Calculated properties

compound  case  functional  remark  result
B–H bond scission in adsorbed BH on Mo(110) with a B precoverage of 23.2 × 10^14 cm⁻²  slab area 1.12 × 10⁻¹⁴ cm² per cell  optB88-vdW//rev-vdW-DF2  the same calculation in rev-vdW-DF2 missed its lab check on clean surfaces' barriers  activation barrier relative to the adsorbed reactant 0.12 eV; reverse activation energy relative to the separately adsorbed products 0.52 eV; transition-state energy relative to that on the clean surface, both referenced to the gas phase -0.70 eV
fragmentation of the cyclic adsorbate C(CH2CH3)(SiCl3)CHCHCHCH into ethyl-Cp and SiCl3 adspecies on the nickel/silicon-terminated (111) facet of NiSi  -  optB88-vdW//rev-vdW-DF2  the same calculation in rev-vdW-DF2 missed its lab check; a lower path, on which other bonds change too, may exist  activation barrier relative to the adsorbed reactant 1.64 eV; TS energy vs. gas-phase reactant -0.12 eV